Simulation summary

compound & symmetry & system & functional & result \\
\hline
IrSi (iridium monosilicide) & Pnma, no. 62 & V_Si–H complex, H coordinated by 2 Ir & r2SCAN meta-GGA & closest H-Ir contact 1.73 angstrom; H–vacancy distance (vacancy on the nearest ideal Si site) 0.98 angstrom \\
H at the Σ5 (210)[001] symmetric tilt grain boundary in fcc Ir & - & interstitial, 6.05 solute atoms per nm² & r2SCAN meta-GGA & min. H-Ir interatomic distance, d$_{min}$ 1.79 angstrom; Bader charge on the hydrogen solute -0.03 e; dilation normal to the GB plane relative to the clean GB 0.08 angstrom \\